Simulation summary

Ta4ZnAlN2 [P-6m2] was studied in r²SCAN, where its density of states within about 0.2 eV of the Fermi level equals 0.383 states/eV per atom.